First-principles data

r²SCAN gives an O vacancy near the interface of Hf0.5Zr0.5O2 on SiO2 on Si(001) (0.2 Å into the Si from interface 4, the lower (001) face of Si against SiO2, at a site bonded to 2 Si) (remark: one site in one model; one charge is only metastable; the same calculation in HSE06 missed its lab check) an Et − Ev (0/-1), Si of 2.29 eV, an Et − Ev (0/-2), Si of 1.68 eV and an Et − Ev (-1/-2), Si of 1.06 eV.